Simulation summary

We ran r²SCAN+rVV10 on Zn3PI3 (space group Pm) and found that its formation energy per atom is -0.54 eV/atom. We ran r²SCAN+U on CaFeO3 (space group P-1) and found that its formation energy per atom is -2.09 eV/atom. We ran r2SCAN meta-GGA on Pt3Ga4 (space group C2/m) and found that its formation energy per atom is -0.58 eV/atom. When Tl3Mn2Br3Cl4 (space group Immm) is calculated with r²SCAN+U+rVV10, the formation energy per atom is -1.25 eV/atom.